Simulation summary

Cl-terminated Ge(100)-(2×1) (one Cl per dimer atom), surface Ge atom (bonded to 3 Ge, and to N of the adsorbate; 1.8 Å below the adsorbate-free surface's top heavy atom) beside reacted Hf(NMe2)4 (turned into C8H24ClHfN4 (with Cl from the slab, on Ge)), 0.78 nm⁻² coverage | HSE06 ΔSCF on r2SCAN+rVV10 geometries (remark: its lab check passed, but had no case like this; a 3p hole stands in for the 3d one; other products may be lower; less sure, as electrons probably drifted into a level that the hole pulls down) | core-level Ge 3d5/2 binding energy (from the vacuum level of the adsorbate-free surface, calibrated to one measured line): 35.92 eV | core-level Ge 3d5/2 binding-energy shift (relative to the substrate's own line): 0.55 eV